Computed values

Formula & Case & Method & Remark & Result \\
\hline
reaction Sc(MeCp)* + H* → Sc* + MeCpH* on Al/Sc-terminated Al3Sc(111) & MeCpH: 1-methylcyclopentadiene & harmonic transition-state theory on rev-vdW-DF2 & this method missed its lab check on barriers; only an estimate, as no saddle converged & log10 k$_{fwd}$ (s⁻¹ per site, unit coverages) at 200 °C -17.0; log10 k$_{fwd}$ (s⁻¹ per site, unit coverages) at 300 °C -12.0; log10 k$_{fwd}$ (s⁻¹ per site, unit coverages) at 400 °C -8.5; log10 of the reverse rate constant in s⁻¹ at 300 °C, per site at unit coverages 7.7 \\
free-standing 2H-WSe$_2$ monolayer with an Li interstitial inside the layer & - & dielectric-dependent range-separated hybrid r2SCAN & the same atoms are lower as another defect; such values missed their lab check & transition level ε(0/−) measured from the VBM 1.82 eV; transition level ε(0/−) measured down from the CBM 0.75 eV; (0/-1) charge transition level relative to the vacuum level -3.94 eV; transition level ε(−/2−) measured from the VBM 2.63 eV; transition level ε(−/2−) measured down from the CBM -0.06 eV; (-1/-2) charge transition level relative to the vacuum level -3.13 eV \\